DFT results

## NiCu2 (Cmcm, #63)
PBEsol results
remark: doubtful: the average over energy may be far from the value at the Fermi level itself, and can even change the other way
density of states within about 0.4 eV of the Fermi energy: 0.801 states/eV per atom